Within LAK, a neutral N-site vacancy (next to 1 Al, 1 Ga and 4 Sc) in tetragonal Sc₂AlGaN₄ (P4/mmm) (32-atom cell, from the pure elements) (remark: doubtful: it includes the strain energy of another functional's geometry) is found to have an E_f of 3.5 eV. Within PET-OMAD-S (machine-learned potential), a neutral Sn-on-Ge antisite (next to 4 Si) in orthorhombic SnSi₃Ge₄ (Pmm2) (32-atom cell, from the pure elements) is found to have an E_f of 0.3 eV. Within PET-OMat-S (machine-learned potential), a neutral Si-site vacancy (site 4 of 5) in triclinic SiGe (P1) (30-atom cell, Ge-rich) is found to have an E_f of 2.6 eV. A neutral Si vacancy (site 2 of 3) in Si4GeSn3 (P2) (32-atom cell, from the pure elements) was studied in MACE-MPA-0 (machine-learned potential), where its E_f equals 1.0 eV. Within TPSS, a neutral Si vacancy in SiO2 (I-4) (36-atom cell, O-rich) (remark: doubtful: it includes the strain energy of another functional's geometry) is found to have an E_f of 5.0 eV. A neutral Te-site vacancy (next to 3 Pd) in trigonal PdPtTe₂Se₂ (P3m1) (24-atom cell, from the pure elements) was studied in PET-MAD-S 1.6 (machine-learned potential), where its E_f equals 1.2 eV. Neutral interstitial H in trigonal GeSi₃C₃Sn (P3m1) (32-atom cell, from the pure elements) was studied in DFT (PBEsol), where its E_f equals 0.2 eV. Within PET-OMat-S (machine-learned potential), a neutral Pb-on-Ti antisite in tetragonal PTO (P4mm) (under +2% of biaxial strain in the (001) plane, 40-atom cell, from the pure elements) (remark: doubtful: it relaxed to a cell whose proportions differ from the given one's by over 8%) is found to have an E_f of 7.2 eV.